DFT results

Task: estimate the DFT (r2SCAN) result for RbTlGeO$_{3}$ [P$\bar{1}$, No. 2].
Answer: electrons per atom (filled shells, Rb 4p) 5.9, band centre from the valence band top (filled shells, Rb 4p) -9.77 eV, electrons per atom (filled shells, Tl 6s) 1.7, band centre from the valence band top (filled shells, Tl 6s) -3.19 eV, electrons per atom (filled shells, Tl 6p) 0.7 and band centre from the valence band top (filled shells, Tl 6p) -2.01 eV

Q: What does DFT (r2SCAN) give for BaCa$_{2}$Zn [Immm, No. 71]?
A: The electrons per atom (filled shells, Ba 5p) is 6.0, the band centre from the Fermi level (filled shells, Ba 5p) is -14.34 eV, the electrons per atom (filled shells, Zn 3d) is 10 and the band centre from the Fermi level (filled shells, Zn 3d) is -7.16 eV.